Simulation summary

compound, case, functional, result
gas-phase silyl group transfer between MoF5 and SiHCl3 producing Mo(SiCl3)F4 and HF, -, ωB97X-D3(BJ), r(Mo–F) of the reacting bond in the first reactant 1.81 Å; Mayer's bond order for the reacting molybdenum-fluorine bond in the first-listed reactant 0.96; Mo Hirshfeld charge (first reactant) 1.08 e; R_H–Si (reacting bond in reactant 2) 1.47 Å; Mayer bond order of the reacting H-Si bond in the second reactant 0.94
pre-reaction complex of the gas-phase protolysis Mo(NH2)F5 + NH3 → Mo(NH2)2F4 + HF, singlet state, ωB97X-D3(BJ), distance between the Mo and F atoms whose bond is broken in the reaction 1.92 Å; Mo-F MBO (bond broken on reaction) 0.82; distance between the H and N atoms whose bond is broken in the reaction 1.01 Å; H-N MBO (bond broken on reaction) 0.96; Mo–N distance (bond formed in the reaction) 2.27 Å; Mayer bond index of the Mo-N bond that the reaction creates 0.56
the reactant complex of the gas-phase protolysis MoO2F2 + H2O2 → MoO2(OOH)F + HF, singlet, ωB97X-D3(BJ), distance between the Mo and F atoms whose bond is broken in the reaction 1.88 Å; Mo-F MBO (bond broken on reaction) 0.76; distance between the H and O atoms whose bond is broken in the reaction 0.97 Å; H-O MBO (bond broken on reaction) 0.94; Mo–O distance (bond formed in the reaction) 2.34 Å; Mayer bond index of the Mo-O bond that the reaction creates 0.32